Computed values

rhombohedral Lu3AlO6 in R-3, rhombohedral, neutral Vac_{Al} (site 2 of 2), 40-atom cell; SOGGA; net spin magnetic moment per cell: 3 μB; largest atomic spin magnetic moment: 0.187 μB
trigonal Cd2ZnSeTe2 in P3m1, trigonal, Cl_{Se} (next to 3 Cd and 1 Zn), 1 in 6; r²SCAN+D3(BJ)-ATM (remark: doubtful: the moment doesn't fit the electron count, so bands are partly filled on this k-mesh); net spin magnetic moment per cell: 0.555 μB; largest atomic spin magnetic moment: 0.024 μB
La4SnSe3 in I4/mmm, Ti substituting for Sn, 1 in 4; HSE12s; net spin magnetic moment per cell: 4.688 μB; largest atomic spin magnetic moment: 2.495 μB
rhombohedral VMoF6 in R-3, rhombohedral, neutral Va_{Mo}, 32-atom cell; PBEsol+SOC; net spin magnetic moment per cell: 13.99 μB; largest atomic spin magnetic moment: 2.390 μB; magnitude of the largest atomic orbital magnetic moment: 0.093 μB
Ti10Ga3As3 in P-62m, V substituting for Ti (next to 2 As, 3 Ga and 10 Ti), 1 in 20; HSE12 (remark: doubtful); net spin magnetic moment per cell: 0.022 μB
trigonal Ba5V5O14 in P-3m1, trigonal, C_{O} (2-fold site), 1 in 14; r²SCAN+D3(BJ)-ATM; net spin magnetic moment per cell: 5 μB; largest atomic spin magnetic moment: 1.692 μB
Ti2Cl3I3 in Amm2, Ru substituting for Ti, 1 in 8; LDA (remark: doubtful); net spin magnetic moment per cell: 0.474 μB; largest atomic spin magnetic moment: 0.103 μB
trigonal BaInCrF6 in P3m1, trigonal, Cd_{In}, 1 in 6; r²SCAN; net spin magnetic moment per cell: 19 μB; largest atomic spin magnetic moment: 2.545 μB
Cs2SnCl2I2 in I4/mmm, neutral Sn-on-I antisite, 35-atom cell; GGA-PBEsol; net spin magnetic moment per cell: 3.004 μB; largest atomic spin magnetic moment: 0.841 μB
triclinic Ag3PO4 in P-1, triclinic, Co_{Ag} (4-fold site), 1 in 12; N12 (remark: doubtful: the moment doesn't fit the electron count, so bands are partly filled on this k-mesh); net spin magnetic moment per cell: 2.348 μB; largest atomic spin magnetic moment: 2.161 μB
cubic Hg3S2F2 in I2_13, cubic, O_{F}, 25% O; r²SCAN; net spin magnetic moment per cell: 1 μB; largest atomic spin magnetic moment: 0.631 μB
Sr6CSeCl6 in P4/mmm, neutral C-on-Cl antisite (site 1 of 3), 28-atom cell; GGA-PBEsol; net spin magnetic moment per cell: 3 μB; largest atomic spin magnetic moment: 0.434 μB
TaVPt14 in P4/mmm, neutral V-on-Pt antisite (site 1 of 5), 32-atom cell; r²SCAN (remark: doubtful: the cells may be in different spin or electronic states, so their differences needn't come from the stated change); net spin magnetic moment per cell: 3.779 μB
orthorhombic HfTi2GeO8 in Pmm2, orthorhombic, Bi_{Ge}, 1 in 4; GGA-PBEsol; net spin magnetic moment per cell: 1 μB; largest atomic spin magnetic moment: 0.135 μB
monoclinic GaB2P3 in Cm, monoclinic, neutral Vac_{P} (site 1 of 6), 24-atom cell; SOGGA (remark: doubtful: the moment doesn't fit the electron count, so bands are partly filled on this k-mesh); net spin magnetic moment per cell: 0.878 μB; largest atomic spin magnetic moment: 0.235 μB
calcium titanate-type MgAl2O4, Ni_{Mg}, 1 in 6; LDA; net spin magnetic moment per cell: 2 μB; largest atomic spin magnetic moment: 1.518 μB
M'-GdTaO4, Ti_{Gd}, 1 in 4; HLE17 (remark: doubtful); net spin magnetic moment per cell: 20 μB; largest atomic spin magnetic moment: 6.658 μB
Ba2FeNbO6 in Fm-3m, S substituting for O, 1 in 24; r²SCAN+rVV10 (remark: not the ground state); net spin magnetic moment per cell: 20 μB; largest atomic spin magnetic moment: 3.996 μB
geikielite (MgTiO3), Cu_{Ti}, 25% Cu; TPSS; net spin magnetic moment per cell: 1 μB; largest atomic spin magnetic moment: 0.439 μB
stannite Cu2ZnSiTe4 in I-42m, As substituting for Zn, 1 in 4; GGA-PBEsol (remark: doubtful); net spin magnetic moment per cell: 0.144 μB; largest atomic spin magnetic moment: 0.037 μB
hexagonal SrTa4O11 in P6_322, hexagonal, Pd_{Ta} (site 1 of 2), 1 in 8; GGA-PBEsol; net spin magnetic moment per cell: 1 μB; largest atomic spin magnetic moment: 0.256 μB
Si7Ge2Sn5 in Cm, neutral Si vacancy (site 1 of 7), 42-atom cell; GGA-PBEsol (remark: doubtful); net spin magnetic moment per cell: 0.418 μB; largest atomic spin magnetic moment: 0.037 μB
trigonal SrCuO6I in P312, trigonal, neutral O_{i}, 27-atom cell; r²SCAN (remark: doubtful: two programs disagree under PBEsol); net spin magnetic moment per cell: 6 μB; largest atomic spin magnetic moment: 1.019 μB
monoclinic ZnAs2 in P2_1/c, monoclinic, Ni_{Zn} (site 1 of 2), 1 in 8; PBEsol+SOC (remark: doubtful: the moment doesn't fit the electron count, so bands are partly filled on this k-mesh); net spin magnetic moment per cell: 0.542 μB; largest atomic spin magnetic moment: 0.261 μB; magnitude of the largest atomic orbital magnetic moment: 0.024 μB
orthorhombic InGa3P2As2 in Pmm2, orthorhombic, neutral Vac_{As} (next to 4 Ga), 32-atom cell; AM05 (remark: doubtful); net spin magnetic moment per cell: 0.409 μB; largest atomic spin magnetic moment: 0.091 μB
kagome-staircase Ni3V2O8, Pt_{Ni} (site 2 of 2), 1 in 6; r²SCAN; net spin magnetic moment per cell: 10 μB; largest atomic spin magnetic moment: 1.642 μB
orthorhombic Mg3V2O8 in Cmce, orthorhombic, Cr_{Mg} (site 1 of 2), 1 in 6; r²SCAN; net spin magnetic moment per cell: 4 μB
Ti3SeO8 in P1, N substituting for O (site 3 of 8), 1 in 24; r²SCAN+D3(BJ); net spin magnetic moment per cell: 1 μB; largest atomic spin magnetic moment: 0.658 μB
4H-PbI2 in P6_3mc, hexagonal, Bi_{Pb}, 12.5% Bi; rev-vdW-DF2 (remark: doubtful: the moment doesn't fit the electron count, so bands are partly filled on this k-mesh); net spin magnetic moment per cell: 0.557 μB; largest atomic spin magnetic moment: 0.168 μB
monoclinic Na2BiInSe4 in P2/m, monoclinic, neutral Vac_{Na} (site 2 of 2), 32-atom cell; Hartree-Fock (remark: doubtful); net spin magnetic moment per cell: 0.000 μB; largest atomic spin magnetic moment: 0.000 μB
Ba3CaF8 in I4/mmm, neutral F vacancy, 24-atom cell; GGA-PBEsol (remark: doubtful: it relaxed to a cell whose proportions differ from the given one's by over 8%); net spin magnetic moment per cell: 1 μB; largest atomic spin magnetic moment: 0.028 μB
rhombohedral Cd3In2O6 in R3m, rhombohedral, Mg_{In} (5-fold site), 1 in 6; r²SCAN+rVV10 (remark: doubtful: the moment doesn't fit the electron count, so bands are partly filled on this k-mesh); net spin magnetic moment per cell: 0.502 μB; largest atomic spin magnetic moment: 0.132 μB